Calculated properties

Compound & Symmetry & System & measured & Theory & Remark & Result \\
\hline
Sn$_5$S$_3$Se$_7$ & P3m1 & (0001) in-plane biaxial strain of +1.5% & - & r2SCAN+D3(BJ) & - & unit cell dimension a 3.833 angstrom; c lattice constant 30.28 angstrom; mass per unit volume 5.356 g/cm3; mean distance to the closest neighbouring atom 2.677 angstrom; shortest S–neighbor distance in the first coordination shell 2.623 angstrom; maximum distance from S to its first-shell neighbors 2.625 angstrom \\
HgSiO$_3$ & C2/m & - & - & MACE-MPA-0+D3(BJ) (machine-learned potential) & - & frequency of the lowest Γ-point optical mode (negative values denote imaginary frequencies) 33.67 1/cm \\
Co$_7$Pd$_3$ & P3m1 & +1% strain applied along the [1$\bar{1}$00] axis & - & PBE & - & unit cell dimension a 2.640 angstrom; c lattice constant 20.79 angstrom; mass per unit volume 9.752 g/cm3; mean distance to the closest neighbouring atom 2.503 angstrom; shortest Co–neighbor distance in the first coordination shell 2.422 angstrom; maximum distance from Co to its first-shell neighbors 2.671 angstrom \\
HfSi$_4$C$_5$ & Cm & - & - & HSE06@PBE & - & theoretical bandgap energy 2.12 eV \\
cubic barium zirconate & - & +1.2% strain applied along the [001] axis & - & PBEsol & - & E(ε) − E(0) 1.708 meV atom⁻¹; uniaxial stress σ (positive in tension) 3.249 GPa \\
t-zirconium dioxide & - & -2% strain applied along the [110] axis & ZrO2 (tetragonal, P42/nmc): smallest direct gap 5.87 eV (film, nanostructure, 5 nm layers in Al2O3 nanolaminate, Al2O3 absorption subtracted, optical transmission and reflection) & GW (G₀W₀@PBE) & - & theoretical direct band gap 5.564 eV \\
YSc2In3N6 & C2 & - & - & PET-OMat-S (machine-learned potential) & - & average volume per atom 12.8 A^3/atom \\
VTa$_2$NbO$_8$ & Cmm2 & - & - & LDA & - & magnetic moment per atom 0.25 μB/atom \\
LaIr$_3$ & R$\bar{3}$m & - & - & r2SCAN+rVV10 & - & density of electronic states g(E) within roughly 0.4 eV on either side of the Fermi level 0.823 states/eV per atom \\
Ti$_3$IrSi$_4$ & Pm & - & - & PBEsol & - & density of electronic states g(E) within roughly 0.2 eV on either side of the Fermi level 0.555 states/eV per atom \\
AuCuSn$_2$ & Pmma & -3% strain applied along the [010] axis & - & PBE & - & density of electronic states g(E) within roughly 0.2 eV on either side of the Fermi level 0.366 states/eV per atom; E(ε) − E(0) 3.052 meV atom⁻¹; uniaxial stress σ (positive in tension) -1.430 GPa \\
SnSiGeO$_6$ & P2 & - & - & rigid-ion Morse (force field) & - & average volume per atom 18.0 A^3/atom \\
HfZr2TiSe8 & P-4m2 & - & - & r2SCAN & - & harmonic mean of the directional hole effective masses 0.253 m_0 \\
Pb$_4$Hg$_4$S$_7$Se & Cm & - & - & PET-OMat-S (machine-learned potential) & without LO-TO splitting & highest phonon wavenumber at q = 0 (without LO–TO splitting) 257 1/cm \\
KTi₂CP & No. 99 & -2.25% (110) biaxial strain & - & r2SCAN & - & E(ε) − E(0) 8.748 meV atom⁻¹; direction-averaged in-plane stress σ$_{ip}$ (positive for tension) -2.925 GPa \\
yttrium orthoaluminate (YAlO$_3$) & R$\bar{3}$c & -3.6% strain applied along the [0001] axis & - & PBEsol & without LO-TO splitting & highest phonon wavenumber at q = 0 (without LO–TO splitting) 784 1/cm \\